Calculated properties

compound; case; functional; TS bond distance Ge-Si, shorter of the two bonds formed in the reaction [Å]; distance between Ge and Si at the transition state, the longer of two bonds the reaction forms [Å]; TS bond length of the Ge–Ge bond that is cleaved [Å]; lower-bound estimate of the transition structure's imaginary frequency [cm^-1]
clean Si(001)-2×1 treated in a periodic cell of four dimers; "reaction Ge2H6(g) → GeH3* + GeH3* (dissociative adsorption; the two halves go to facing atoms of two dimer rows) at whichever two nearby dimer atoms give the lowest path (bare Si and bare Si), surface cell area 1.18 nm²"; r2SCAN+rVV10; 2.81; 3.09; 2.58; 114
H-precovered Si(001)-(2×1), reaction site excepted, with one C atom as the nearest non-bonded top-layer neighbour of like type; reaction Ge2H6(g) → GeH3* + GeH3* (dissociative adsorption) at the two atoms of one dimer (bare Si and bare Si), surface cell area 2.36 nm²; r2SCAN+rVV10; 2.73; 3.04; 2.54; 161